Calculated properties

tetragonal LiAu2Sb2 (I4/mmm) by GGA-PBE → mean atomic volume 26 Å³ per atom
tetragonal Ca2ZrTiO6 (P4mm) by GGA-PBEsol (remark: doubtful) → m_h* (harmonic average over directions) 1.570 m_e, elastic constant C33 109.4 GPa
cubic K6NI3 (Fm-3m) by PET-MAD-S 1.6 (machine-learned potential) (remark: without LO-TO splitting) → highest phonon wavenumber at q = 0 (without LO–TO splitting) 307 1/cm
PtSe2, sheet, +0.5% uniaxial strain in its plane, at right angles to a shortest lattice vector by GFN1-xTB (tight binding) (remark: doubtful) → electron effective mass m* 0.44 m_e
InGaMgO4 (R3m), -1.5% biaxial strain in the (0001) plane by GGA-PBEsol → energy relative to the unstrained structure 4.782 meV atom⁻¹, direction-averaged in-plane stress σ_ip (positive for tension) -4.352 GPa
zinc blende indium phosphide by GGA-PBEsol → D_calc 4.767 g/cm³, average nearest-neighbor distance ⟨d_NN⟩ 2.545 Å, cell parameter a 5.878 Å, avg. NN distance at the In site (4 neighbors) 2.545 Å; vs lab value: density = 4.79 g/cm³ (theoretical density), a = 5.869 Å (cubic)
rhombohedral SrAl2B2Se7 (R32) by HSE → computed band gap 2.8 eV
tetragonal Cu2Mn2AsSb (P4mm) by SevenNet-l3i5 (machine-learned potential) (remark: not the ground state) → mean atomic volume 16 Å³ per atom